Simulation summary

According to r2SCAN meta-GGA, Ti4FeCo5Ga2 (Amm2) (remark: doubtful: it includes the strain energy of another functional's geometry) has an energy of mixing from Ti2Fe3Ga and Ti2Co3Ga in the P63/mmc structure of -25.75 meV/atom.